First-principles data

Calculations on SbAs2 (C2/m) with r2SCAN+rVV10 yield a 5s-projected electron count per Sb site in the occupied bands of 1.8, a band center ε_5s − EF of occupied Sb states of -8.63 eV, a 5p-projected electron count per Sb site in the occupied bands of 3.0, a band center ε_5p − EF of occupied Sb states of -2.46 eV, a 4s-projected electron count per As site in the occupied bands of 1.8 and a band center ε_4s − EF of occupied As states of -10.40 eV. With r²SCAN, we obtain for Ir4Mg8Ca (I4/mmm, #139) a 5d-projected electron count per Ir site in the occupied bands of 8.7 and a band center ε_5d − EF of occupied Ir states of -2.17 eV. With r²SCAN, we obtain for Al13Cr4Ge4 (F-43m, #216) a 3d-projected electron count per Cr site in the occupied bands of 5.6, a band center ε_3d − EF of occupied Cr states of -2.07 eV, a 3p-projected electron count per Al site in the occupied bands of 2.0, a band center ε_3p − EF of occupied Al states of -4.35 eV, a 4s-projected electron count per Ge site in the occupied bands of 1.2 and a band center ε_4s − EF of occupied Ge states of -9.44 eV. Calculations on Au3Ba5 (P63/mcm, #193) with r²SCAN yield a 5p-projected electron count per Ba site in the occupied bands of 6.0, a band center ε_5p − EF of occupied Ba states of -14.55 eV, a 5d-projected electron count per Au site in the occupied bands of 9.8 and a band center ε_5d − EF of occupied Au states of -4.64 eV. With r²SCAN, we obtain for BiAg2Mg (P4/mmm, #123) a 4d-projected electron count per Ag site in the occupied bands of 9.9, a band center ε_4d − EF of occupied Ag states of -5.20 eV, a 6s-projected electron count per Bi site in the occupied bands of 1.9, a band center ε_6s − EF of occupied Bi states of -11.03 eV, a 6p-projected electron count per Bi site in the occupied bands of 3.8 and a band center ε_6p − EF of occupied Bi states of -3.05 eV. Calculations on C16H10N4O8Zn2 (P21/c, #14) with r2SCAN+rVV10 yield a 3d-projected electron count per Zn site in the occupied bands of 10, an occupied Zn 3d band center relative to the valence band maximum of -5.29 eV, a 2p-projected electron count per C site in the occupied bands of 2.4, an occupied C 2p band center relative to the valence band maximum of -5.76 eV, a 2p-projected electron count per O site in the occupied bands of 4.7 and an occupied O 2p band center relative to the valence band maximum of -4.76 eV. Calculations on K3HSe2O8 (C2/c) with r²SCAN yield a 2p-projected electron count per O site in the occupied bands of 4.9 and an occupied O 2p band center relative to the valence band maximum of -1.87 eV. Calculations on Y2NICl2 (C2/m, #12) with r2SCAN+rVV10 yield a 3p-projected electron count per Cl site in the occupied bands of 5.4 and an occupied Cl 3p band center relative to the valence band maximum of -3.28 eV. With r2SCAN+rVV10, we obtain for Sr8As5Te (I-4, #82) a 5p-projected electron count per Te site in the occupied bands of 5.3 and a band center ε_5p − EF of occupied Te states of -2.38 eV. With r2SCAN+rVV10, we obtain for MnLa2Tl3S6 (C2/m, #12) a 3d-projected electron count per Mn site in the occupied bands of 5.2, an occupied Mn 3d band center relative to the valence band maximum of -3.39 eV, a 3p-projected electron count per S site in the occupied bands of 4.7 and an occupied S 3p band center relative to the valence band maximum of -2.49 eV. Calculations on Ga4AgBa2Si3 (P-4m2, #115) with r²SCAN yield a 4p-projected electron count per Ga site in the occupied bands of 2.3, a band center ε_4p − EF of occupied Ga states of -3.70 eV, a 3p-projected electron count per Si site in the occupied bands of 3.0 and a band center ε_3p − EF of occupied Si states of -3.49 eV. With r²SCAN, we obtain for Nb2TiC2 (C2/c, #15) a 3d-projected electron count per Ti site in the occupied bands of 2.8, a band center ε_3d − EF of occupied Ti states of -2.63 eV, a 4d-projected electron count per Nb site in the occupied bands of 4.0, a band center ε_4d − EF of occupied Nb states of -3.11 eV, a 2p-projected electron count per C site in the occupied bands of 3.3 and a band center ε_2p − EF of occupied C states of -4.04 eV. Calculations on Li10B14O25Cl2 (F23) with r²SCAN yield a 2p-projected electron count per B site in the occupied bands of 1.1, an occupied B 2p band center relative to the valence band maximum of -4.90 eV, a 2p-projected electron count per O site in the occupied bands of 5.0, an occupied O 2p band center relative to the valence band maximum of -2.69 eV, a 3p-projected electron count per Cl site in the occupied bands of 5.7 and an occupied Cl 3p band center relative to the valence band maximum of -1.29 eV. With r²SCAN, we obtain for CuBa2O2Cl (R-3m, #166) a 3p-projected electron count per Cl site in the occupied bands of 5.7 and an occupied Cl 3p band center relative to the valence band maximum of -3.87 eV. Calculations on Pt2Pd2La3Ge4 (Immm, #71) with r²SCAN yield a 5d-projected electron count per La site in the occupied bands of 2.0, a band center ε_5d − EF of occupied La states of -2.52 eV, a 4f-projected electron count per La site in the occupied bands of 0.2, a band center ε_4f − EF of occupied La states of -1.91 eV, a 4d-projected electron count per Pd site in the occupied bands of 9.2 and a band center ε_4d − EF of occupied Pd states of -3.50 eV. Calculations on Au2Cs5OI (Immm, #71) with r2SCAN+rVV10 yield a 5p-projected electron count per Cs site in the occupied bands of 6.0, an occupied Cs 5p band center relative to the valence band maximum of -9.47 eV, a 5d-projected electron count per Au site in the occupied bands of 10, an occupied Au 5d band center relative to the valence band maximum of -3.33 eV, a 2p-projected electron count per O site in the occupied bands of 5.4 and an occupied O 2p band center relative to the valence band maximum of -0.78 eV.